DFT results

We ran r2SCAN+rVV10 on Nb2S3Te in Pm, No. 6 and found that its hole density of states mass is 8.4 m_e, its effective density of valence states at 300 K is 6.1e+20 per cm³ and its distance to the next valence band of its spin is 0.01 eV.
When FOSb in P21/c, No. 14 is calculated with r2SCAN+rVV10, the hole density of states mass is 3.4 m_e, the effective density of valence states at 300 K is 1.6e+20 per cm³ and the distance to the next valence band is 0.16 eV.
When CrPS3Te in C2/m, No. 12 is calculated with r2SCAN+rVV10, the hole density of states mass is 0.97 m_e, the effective density of valence states at 300 K is 2.4e+19 per cm³ and the distance to the next valence band of its spin is 0.13 eV.
When AuInTe2 in Pbcn, No. 60 is calculated with r2SCAN+rVV10, the hole density of states mass is 1.9 m_e, the effective density of valence states at 300 K is 6.8e+19 per cm³ and the distance to the next valence band is 0.00 eV.
We ran r2SCAN+rVV10 on NpS4Zr in C2/m, No. 12 and found that its hole density of states mass is 8.8 m_e, its effective density of valence states at 300 K is 6.6e+20 per cm³ and its distance to the next valence band of its spin is 0.00 eV.
We ran r2SCAN+rVV10 on C15H12Ag2N4O6S in P-1, No. 2 and found that its hole density of states mass is 9.4 m_e, its effective density of valence states at 300 K is 7.3e+20 per cm³ and its distance to the next valence band is 0.09 eV.
When I6InRh in C2, No. 5 is calculated with r2SCAN+rVV10, the hole density of states mass is 4.3 m_e, the effective density of valence states at 300 K is 2.2e+20 per cm³ and the distance to the next valence band is 0.14 eV.
We ran r2SCAN+rVV10 on InSbS3 in C2/m and found that its hole density of states mass is 1.9 m_e, its effective density of valence states at 300 K is 6.5e+19 per cm³ and its distance to the next valence band is 0.68 eV.